{"formula": "tetragonal VZn2Ga", "sg": "P4/mmm, tetragonal", "xc": "DFT (r2SCAN)", "unit-cell edge length a [Å]": 3.755, "unit cell dimension c [Å]": 3.883, "density [g/cm^3]": 7.626, "average nearest-neighbor distance ⟨dNN⟩ [Å]": 2.655, "mean separation ⟨d⟩ between zinc and its 12 closest neighbors [Å]": 2.686}